{"compound": "OH-covered amorphous SiO2 (4.1 nm⁻²)", "system": "etch step (*O)3SiF + HF(g) → (*O)2SiF2 + *OH (HF breaking the Si-O back bond), at a site where one Si atom starts bonded to F at 1.59, O at 1.60, O at 1.63, O at 1.63 Å, 1.45 nm² cell", "method": "HSE06-D3(BJ)//r2SCAN+rVV10", "remark": "not checked against measurements; one patch of a glass that a learned potential made; one site of one small amorphous model; the reference surface relaxed to a lower form; the surface is metastable, as it has a lower form", "reactant adsorption energy before reaction (negative means binding) [eV]": -0.56, "reaction energy with the separated reactants as the zero of energy [eV]": -1.01, "ΔE (separated reactants → product, best site) [eV]": -1.54}
{"compound": "(2×1)-reconstructed Si(100) carrying one H on every dimer atom", "system": "etch step (*Si)2(*SiH)GeF + HF(g) → (*Si)(*SiH)GeF2 + *SiH (HF breaking the Ge-Si back bond; Ge in place of the reacting Si atom), 1.18 nm² cell", "method": "rev-vdW-DF2//r2SCAN+rVV10", "remark": "not checked against measurements", "reactant adsorption energy before reaction (negative means binding) [eV]": -0.51, "reaction energy with the separated reactants as the zero of energy [eV]": 0.01}
{"compound": "Si0.5Ge0.5(100)-2×1 with one H saturating the dangling bond of each dimer atom", "system": "etch step (*GeH)(*Si)2SiF + HF(g) → (*Si)2SiF2 + *GeH2 (HF breaking the Si-Ge dimer bond), at the Si that starts bonded to F at 1.62, Si at 2.35, Si at 2.36 and Ge at 2.46 Å, whose 2.46 Å bond breaks, 1.22 nm² cell", "method": "r2SCAN+rVV10", "remark": "not checked against measurements; one random arrangement of the alloy", "E_ads of the reactant (negative if bound) [eV]": -0.40, "product energy minus the sum of the isolated reactant energies [eV]": -1.51}